According to PET-MAD-S 1.6 (machine-learned potential), SrCu2GeSb2 (space group P-3m1, No. 164) (lattice parameters set to SrCu2SnSb2 values) has a shear modulus (Hill average) of 15.76 GPa, a Young's modulus (Hill average) of 41.65 GPa, an elastic constant C11 of 79.44 GPa, an elastic constant C12 of 49.69 GPa, an elastic constant C13 of 19.03 GPa and an elastic constant C33 of 44.91 GPa.
According to GFN1-xTB (tight binding), Al6NAs5 (space group R3, No. 146) (remark: without LO-TO splitting) has a highest zone-center phonon of 449 cm-1.
At the OFR2 level, MnFe2Al3 (space group Cmmm, No. 65) shows a density of states within about 0.2 eV of the Fermi level of 0.624 states/eV per atom, a spin polarisation near the Fermi level of -53.08 % and a largest spin moment on one atom of 2.563 μB.
According to r²SCAN+D4, C8H7BrO2 (space group P-1, No. 2) (under 6 GPa pressure) has an electron effective mass of 4.07 m_e.
According to DFT (LDA), FeNi4Zn2Sn (space group P4/mmm, No. 123) (lattice parameters set to FeIr4Zn2Sn values) has a magnetic moment of 0.45 μB/atom.
At the DFT (LDA) level, Sc4GaN5 (space group I4/m, No. 87) shows a calculated smallest direct gap of 1.275 eV.
According to hybrid DFT (HSE06), Ba2Ag2S2Se (space group C2/m, No. 12) has a calculated band gap of 1.96 eV.
At the rev-vdW-DF2 level, Ta3SBr7 (space group Cm) (+1.5% uniaxial strain along [010]) shows a reflectance at 589 nm of 24.57 %, a refractive index at 589 nm of 2.916, an extinction coefficient at 589 nm of 0.360, a refractive index at 193 nm of 2.558 and an extinction coefficient at 193 nm of 1.694.
At the PET-OMat-S+D3(BJ) (machine-learned potential) level, Bi3SbSTe5 (space group R3m, No. 160) shows a volume of 31.9 Å³/atom.
According to DFT (LDA), KTl3I4 (space group Cmmm, No. 65) (remark: doubtful) has a hole mass (harmonic mean over directions) of 0.278 m_e.
At the RPA@PBEsol level, Rh2CoSi (space group I4/mmm, No. 139) (remark: doubtful: it includes the strain energy of another functional's geometry) shows a formation energy of -0.41 eV/atom.
According to DFT-PBEsol, KSbSe2 (space group P4/mbm) has a formation energy of -0.46 eV/atom.
At the DFT-PBEsol level, ScCr4C4 (space group I4/m, No. 87) (ε = +1% along [110], all other strain components zero) shows a calculated band gap of 0.00 eV.
At the v2-sregTM level, VGaO3 (space group R3c, No. 161) (lattice parameters set to AlGaO3 values) shows a magnetic moment of 0.40 μB/atom.
According to TM, SrCuMnGe2 (space group I-4m2, No. 119) has a volume of 18.6 Å³/atom.
According to MACE-MPA-0 (machine-learned potential), Ga4SbSe3 (space group I4/mmm) has an elastic constant C11 of 108.6 GPa, an elastic constant C12 of 24.41 GPa, an elastic constant C13 of 25.40 GPa, an elastic constant C33 of 115.2 GPa and an elastic constant C44 of -4.30 GPa.
At the MACE-MPA-0 (machine-learned potential) level, Zr2FeRh (space group Fm-3m) shows an elastic Debye temperature of 285.0 K.
According to PET-OMat-S (machine-learned potential), Ag5Cu4Ge2Sb (space group P3m1, No. 156) has an elastic constant C11 of 96.44 GPa, an elastic constant C12 of 109.7 GPa, an elastic constant C13 of 62.87 GPa, an elastic constant C33 of 83.51 GPa and an elastic constant C44 of 2.80 GPa.
According to r²SCAN+rVV10, Mg4Sc5Ni (space group P4/mmm, No. 123) (uniaxial [001] strain of -1%) has a density of states within about 0.2 eV of the Fermi level of 0.840 states/eV per atom, an energy relative to the unstrained cell of 0.317 meV/atom and a uniaxial stress, positive in tension of -0.347 GPa.
According to PET-OMat-S (machine-learned potential), MoAlGe (space group I4mm, No. 107) (remark: without LO-TO splitting) has a highest zone-center phonon of 306 cm-1.
According to DFT (r2SCAN), Nb2RhCu3Al2 (space group P3m1) has a volume of 14.6 Å³/atom.
At the DFT (r2SCAN) level, 2H-LiTaS2 (uniaxial [1-100] strain of -1%) shows a volume of 15.6 Å³/atom.
According to MACE-MPA-0 (machine-learned potential), Cr2Mn3Al (space group P4/mmm, No. 123) (+0.75% (100) biaxial strain) has a volume of 11.9 Å³/atom.
At the DFT-PBEsol level, NbGaF3 (space group Pm-3m) shows a density of states within about 0.2 eV of the Fermi level of 1.161 states/eV per atom.